{"formula": "bare TiN(100) surface", "case": "GaCl3 adsorbed on a full inhibitor layer of aniline (bound by aniline → C6H6N* + ½ H2; 4.5 per nm²), lateral cell area: 1.78 nm²", "xc": "r²SCAN+rVV10", "remark": "its electronic state is in doubt", "shortest distance from the molecule's Ga to an inhibitor's C [Å]": 2.17, "height of the precursor's Ga above the undisturbed layer's top heavy atom [Å]": 1.7, "net Bader charge of the adsorbed molecule [e]": -0.27}